Simulation summary

## rutile SnO2 (P42/mnm), Ni on Sn's site, charge -1, spin 3/2, about D2h symmetry, nucleus: Ni with 6 O at 2.00 to 2.03 Å, part of the defect and with the most spin
DD-PBE0 on HSE06 geometries results
remark: transition-metal guests' couplings missed their lab check; the ground state is unsure; the orbital term is left out, and may be large
dipolar hyperfine parameter T for ⁶¹Ni (A_∥ = A_iso + 2T): 16.3 MHz